Calculated properties

Calculations on dissolved K in TiC (Fm-3m) (rich limits set by the pure elements or spontaneous vacancies, ignoring other compounds) with optB86b-vdW on r2SCAN geometries (remark: the same calculation in r2SCAN missed its lab check; this route is in doubt) yield an equilibrium activation energy for diffusion by the Ti vacancy mechanism, relative to its most stable site (Ti-rich limit) of 5.92 eV and an equilibrium Ea for Ti-vacancy-assisted diffusion from the ground-state site, C-rich of 5.06 eV.
Calculations on vanadium impurity atoms dissolved in NTi₂ (P4₂/mnm) (rich limits set by the pure elements or spontaneous vacancies, ignoring other compounds) with PBEsol on r2SCAN geometries (remark: the same calculation in r2SCAN missed its lab check) yield an equilibrium activation energy for diffusion by the Ti vacancy mechanism, relative to its most stable site (Ti-rich limit) of 6.86 eV and an equilibrium Ea for Ti-vacancy-assisted diffusion from the ground-state site, N-rich of 4.65 eV.